[r2SCAN] Nb2MoN3 [P-6m2], +1.5% uniaxial strain along [1-100]: lattice parameter a = 2.981 angstrom, c-axis length = 16.60 angstrom, ρ_calc = 8.504 g cm⁻³, mean distance to the closest neighbouring atom = 2.182 angstrom, min. Nb–1NN distance = 2.199 angstrom, first-shell Nb bond distance (max.) = 2.233 angstrom